First-principles data

DFT (r2SCAN) predicts that an Ag substitutional on Bi (6-fold site) in pilsenite (Bi4Te3) (R-3m) (1/16 substitution) has a calculated gap between the highest occupied and lowest unoccupied levels of 0.000 eV.
DFT (LDA) predicts that a neutral P vacancy (site 1 of 3) in Al2Ga4P3Sb3 (Pm) (24-atom simulation cell) has a calculated gap between the highest occupied and lowest unoccupied levels of 0.000 eV.
SG4 predicts that TaAs (I41md) has a calculated gap between the highest occupied and lowest unoccupied levels of 0.000 eV.
vdW-DF-C09 predicts that a neutral Sb vacancy (next to 2 Al and 2 Ga) in AlGa5As4Sb2 (Pmm2) (24-atom simulation cell) has a calculated gap between the highest occupied and lowest unoccupied levels of 0.000 eV.
r2SCAN-L gives Al3CuNb2 (R-3m) a calculated gap between the highest occupied and lowest unoccupied levels of 0.000 eV.
hybrid DFT (HSE06) predicts that an O substitutional on N (site 4 of 4) in NbTa7N8 (C2) (1/24 substitution) has a calculated gap between the highest occupied and lowest unoccupied levels of 0.000 eV.
DFT (PBEsol) gives a neutral Ga vacancy (site 2 of 3) in Ga3AlNAs3 (Pm) (32-atom cell) a calculated gap between the highest occupied and lowest unoccupied levels of 0.000 eV.
PBEsol+D3 gives beta-As2Te3 (R-3m) a calculated gap between the highest occupied and lowest unoccupied levels of 0.151 eV.
DFT (PBEsol) predicts that a neutral Ga vacancy in AlGaAsSb (P3m1) (36-atom simulation cell) has a calculated gap between the highest occupied and lowest unoccupied levels of 0.000 eV.
DFT (PBEsol) predicts that a N substitutional on O (3-fold site) in Ni4MgO8 (R-3m) (12.5% N doping) has a calculated gap between the highest occupied and lowest unoccupied levels of 0.000 eV.
GW (G0W0 from r2SCAN) gives a Pd substitutional on Cu in CuC2N3 (Cmcm) (1/6 substitution) a calculated gap between the highest occupied and lowest unoccupied levels of 1.496 eV.
hybrid DFT (HSE06) predicts that P substituting for Te (site 3 of 6) in Cd4Zn3SeTe6 (R3m) (1 in 18) has a calculated gap between the highest occupied and lowest unoccupied levels of 0.000 eV.
hybrid DFT (HSE06) predicts that a P substitutional on Hg in stannite SnHgCu2Te4 (1/4 substitution) has a calculated gap between the highest occupied and lowest unoccupied levels of 0.000 eV.
Hartree-Fock gives an Ag substitutional on Cd in ZnCdMg2S4 (I-42m) (1/5 substitution) a calculated gap between the highest occupied and lowest unoccupied levels of 7.534 eV.
DFT (r2SCAN) predicts that a Cu substitutional on Hg (next to 1 Se and 3 Te) in Hg3CdSeTe3 (Amm2) (1/12 substitution) has a calculated gap between the highest occupied and lowest unoccupied levels of 0.000 eV.
hybrid DFT (HSE06) predicts that a Ta substitutional on vanadium in VMgO3 (Cmcm) (1/6 substitution) has a calculated gap between the highest occupied and lowest unoccupied levels of 1.105 eV, a total spin moment per cell of 4 μB and a largest atomic spin magnetic moment of 1.025 μB.